Task: estimate the collision-limit rate theory on PBE0-D3(BJ)//ωB97X-D3(BJ) result for the gas-phase proton-transfer reaction Ti(CH₃)Cl₃ + HCOOH → Ti(HCOO)(CH₃)Cl₂ + HCl (remark: the same calculation in ωB97M-V missed its lab check on rates; no saddle was found, and the real rate may be far lower; a second search found a slower path, over a saddle).
Answer: decadic logarithm of an upper limit on the reaction rate constant in cm³ per molecule per second at 100 °C in the high-pressure limit -13.3, decadic logarithm of an upper limit on the reaction rate constant in cm³ per molecule per second at 200 °C in the high-pressure limit -12.6, decadic logarithm of an upper limit on the reaction rate constant in cm³ per molecule per second at 300 °C in the high-pressure limit -12.1 and decadic logarithm of an upper limit on the reaction rate constant in cm³ per molecule per second at 400 °C in the high-pressure limit -11.8